DFT-HSE06 gives CuTaO3(001) surface in No. 12 (half a layer of Cu termination above O, from the bulk band edges) an ionization energy of 6.17 eV.

r2SCAN+U predicts that the (1-11) surface of SrCo(CO3)2 in P-1 (ending in O over O and SrCoC2O2, from the bulk band edges) has an ionization energy of 5.77 eV.

DFT-r2SCAN predicts that ZnBeS2(010) surface in No. 33 (S termination above ZnBe, from the bulk band edges) has an ionization energy of 6.45 eV.

DFT-HSE06 gives Ba4Ti3O10(110) surface in No. 42 (half a layer of O termination above half a layer of O, BaO, Ti, half a layer of O and BaO, from the bulk band edges) an ionization energy of 6.34 eV.

DFT-r2SCAN gives the (010) surface of Li3AuS2 in Ibam (ending in Li over S, from the bulk band edges) an ionization energy of 4.13 eV.

DFT-r2SCAN gives Li5TaO5(110) surface in No. 12 (half a layer of O termination above Li, from the bulk band edges) an ionization energy of 5.99 eV.

DFT-r2SCAN gives Mg3Hf2ZrN6(131) surface in No. 12 (Mg3Hf2ZrN6 termination above Mg3Hf2ZrN6, from the bulk band edges) an ionization energy of 4.33 eV.

DFT-HSE06 gives the (20-1) surface of Zn2O(SO4) in C2/m (ending in O over 2 Zn, from the bulk band edges) an ionization energy of 9.01 eV.

DFT-r2SCAN predicts that Gd3Y13O24(110) surface in No. 5 (YO3 termination above 2 Y, from the bulk band edges) has an ionization energy of 4.96 eV.

DFT-HSE06 gives Bi2RuO6(20-1) surface in No. 12 (O termination above O, O and RuO, from the bulk band edges) an ionization energy of 6.69 eV.

DFT-r2SCAN gives YAlCO(11-20) surface in No. 186 (YAlCO termination above YAlCO, from the bulk band edges) an ionization energy of 3.62 eV.

DFT-HSE06 gives Na2CrO4·4H2O(011) surface in No. 14 (H termination above H and Na2O3, from the bulk band edges) an ionization energy of 7.77 eV.

DFT-r2SCAN predicts that Ba2SrO3(102) surface in No. 70 (half a layer of Ba2O2 termination above BaSrO2, from the bulk band edges) has an ionization energy of 3.27 eV.

DFT-HSE06 predicts that CdGeAsP(010) surface in No. 9 (CdAs termination above Ge, from the bulk band edges) has an ionization energy of 5.30 eV.

DFT-HSE06 gives YSc3(BO3)4(010) surface in No. 2 (2 O termination above YScB2O2, from the bulk band edges) an ionization energy of 8.02 eV.

DFT-HSE06 gives Ge3Si(101) surface in No. 115 (2 Ge termination above GeSi, from the bulk band edges) an ionization energy of 5.03 eV.